DFT results

Sc4CoGe (space group P4/mcc) by DFT (r2SCAN) → largest atomic moment 0.78 μB, magnetisation 0.00 T, size of the spin polarisation at Fermi level 0.0 %, lead of parallel spins over the best other order -43 meV per magnetic atom